formula	space group	case	method	remark	electron affinity [eV]
WSTe	P-3m1	nanosheet, 2 layers	PW91	-	4.72
Pb3C2Ge	P3m1	(11-20)-oriented surface, 6.0 Å film	PBE+D3	-	3.37
Rb3Bi	P63/mmc	(0001)-oriented surface, 5.8 Å film	revPBE+D3(BJ)	-	1.83
Mo4SSe7	Cm	sheet, 2 layers	r2SCAN+rVV10	doubtful	3.99